Compound  System  Theory  I-Ru-allyl angle [degrees]
gaseous Ru(allyl)I(CO)2⁻  doublet, anion of: (allyl)dicarbonyliodoruthenium  ωB97X-D3(BJ)  97